DFT results

Q: What does DFT-PBEsol give for BaIrNiAs2(100) in I-4m2, #119 (8.0 Å thick film)?
A: The work function Φ is 3.50 eV.

Task: estimate the DFT-r2SCAN result for LaFe2PN(100) in Cmcm, #63 (5.6 Å thick film).
Answer: mean nearest-neighbour distance 2.022 Å, distance between the top and bottom atomic planes of the slab 3.918 Å and shortest interatomic contact 1.712 Å

Q: What does DFT-HSE06 give for Ag2Cu5(100) in I4/mmm, #139 (4.1 Å thick film) (remark: doubtful)?
A: The work function Φ is 4.11 eV.

Task: estimate the DFT-HSE06 result for IrRh2(001) in I41/amd, #141 (5.7 Å thick film).
Answer: computed band gap 0.00 eV